Task: estimate the r2SCAN meta-GGA result for AgMg$_6$Zn$_5$ (Cmmm).
Answer: absorption of a small sphere in water (400 to 700 nm) 7.8 μm²/μm³ and absorption of a small sphere in water (700 to 1350 nm) 1.2 μm²/μm³

Q: What does r2SCAN meta-GGA give for Mg6IrCu5 (Cmmm)?
A: The reflectance (450 nm) is 69 %, the reflectance (550 nm) is 74 %, the reflectance (633 nm) is 74 % and the reflectance (650 nm) is 74 %.

Task: estimate the r2SCAN meta-GGA result for MnPa$_2$Se$_6$ (P2$_1$/c).
Answer: energy above hull 7 meV/atom, cohesive energy 4.83 eV/atom, density 7.64 g/cm³ and formation energy with spin-orbit coupling -1.379 eV/atom

Q: What does r2SCAN meta-GGA give for DyInNi (P$\bar{6}$2m)?
A: The resistivity times mean free path along worst axis is 20.6 ×10⁻¹⁶ Ω m².

Task: estimate the r2SCAN meta-GGA result for Au$_4$Mn$_2$Zn$_3$ (C2/m).
Answer: resistivity times mean free path along worst axis 17.1 ×10⁻¹⁶ Ω m²

Task: estimate the r2SCAN meta-GGA result for ErOs$_2$ (P6$_3$/mmc).
Answer: nearest neighbours (Os–Os) 2.55 Å and nearest neighbours (Er–Os) 3.09 Å

Q: What does r2SCAN+rVV10 give for C$_{16}$H$_{13}$BrO (P$\bar{1}$)?
A: The electron density of states mass is 6.7 m_e, the effective density of conduction states at 300 K is 4.3e+20 per cm³, the distance to the next conduction band is 0.31 eV, the hole mass is 41 m_e, the hole density of states mass is 19 m_e and the effective density of valence states at 300 K is 2e+21 per cm³.

Q: What does r2SCAN+U give for O$_7$V$_3$ (I4/mmm)?
A: The log moment slope with log volume is 0.37 and the hydrostatic bulk modulus is 164 GPa.

Task: estimate the r2SCAN meta-GGA result for ScAu5Zn4 (P4/mmm).
Answer: mean Bader basin volume (Sc) 10.6 Å³, mean Bader basin volume (Au) 21.3 Å³ and mean Bader basin volume (Zn) 11.5 Å³

Q: What does r2SCAN meta-GGA give for Al$_7$Si$_5$U$_4$ (I4/mmm)?
A: The resistivity times mean free path along worst axis is 27.7 ×10⁻¹⁶ Ω m².

Task: estimate the r2SCAN meta-GGA result for Se$_2$Si$_2$Zr$_5$ (Cmce).
Answer: reflectance (450 nm) 43 %, reflectance (550 nm) 50 %, reflectance (633 nm) 51 % and reflectance (650 nm) 52 %

Task: estimate the HSE06 hybrid DFT result for Fr$_2$LiPS$_4$ (Fddd).
Answer: calculated least direct gap 3.89 eV, calculated band gap with spin-orbit coupling 3.89 eV and calculated least direct gap with spin-orbit coupling 3.89 eV

Task: estimate the r2SCAN+U+rVV10 result for Cl$_8$CrGe$_2$Tl (P$\bar{3}$).
Answer: magnetisation 0.12 T

Task: estimate the r2SCAN meta-GGA result for AlBa$_5$Ir$_2$O$_{11}$ (Pnma).
Answer: electrons per atom (filled shells, Ba 5p) 5.9, band centre from the valence band top (filled shells, Ba 5p) -12.00 eV, electrons per atom (filled shells, Al 3p) 0.7, band centre from the valence band top (filled shells, Al 3p) -3.90 eV, electrons per atom (filled shells, Ir 5d) 6.5 and band centre from the valence band top (filled shells, Ir 5d) -4.26 eV

Task: estimate the r2SCAN meta-GGA result for BRu$_6$W$_2$ (Fm$\bar{3}$m).
Answer: permittivity at 633 nm (ε1) -1.4 and permittivity at 633 nm (ε2) 53

Task: estimate the r2SCAN meta-GGA result for AlPd$_9$Ti$_2$ (P4/mmm).
Answer: interband ε2 (0.5 eV) 31, interband ε2 (0.75 eV) 21, interband ε2 (1 eV) 30, interband ε2 (1.25 eV) 39, interband ε2 (1.5 eV) 51 and interband ε2 (2 eV) 44

Task: estimate the r2SCAN meta-GGA result for Mg3Ru2 (P4132).
Answer: states at the Fermi level per eV per atom of its element (Ru 4d) 0.58

Task: estimate the r2SCAN meta-GGA result for Pt$_6$SnTi (P4/mmm).
Answer: elastic constant (C11) 322 GPa, elastic constant (C12) 197 GPa, elastic constant (C13) 191 GPa, elastic constant (C33) 308 GPa, elastic constant (C44) 86.0 GPa and elastic constant (C66) 107 GPa

Task: estimate the r2SCAN meta-GGA result for Cu$_4$NiZn$_4$ (I4/mmm).
Answer: electrons per atom (filled shells, Ni 3d) 9.1, band centre from the Fermi level (filled shells, Ni 3d) -1.60 eV, electrons per atom (filled shells, Cu 3d) 9.8, band centre from the Fermi level (filled shells, Cu 3d) -3.32 eV, electrons per atom (filled shells, Zn 3d) 10 and band centre from the Fermi level (filled shells, Zn 3d) -7.79 eV

Task: estimate the r2SCAN+U result for Li$_2$NiO$_4$Pb (Imma).
Answer: sizes of spin moments (with spin-orbit coupling, Ni) 1.70 μB

Q: What does r2SCAN meta-GGA give for K3Mo2O6F3 (P63/mmc)?
A: The formation energy is -2.52 eV per atom.

Q: What does r2SCAN+U give for K3SrNp2O9 (P3m1)?
A: The energy above hull is 70 meV/atom and the density is 5.53 g/cm³.

Q: What does HSE06 hybrid DFT give for Fe$_3$O$_{14}$P$_4$Zn (P2$_1$/c)?
A: The sizes of the largest moments within atomic spheres (Fe) is 3.45 μB.

Q: What does r2SCAN meta-GGA give for Al$_2$PtRu (P4/mmm)?
A: The formation energy is -1.01 eV per atom.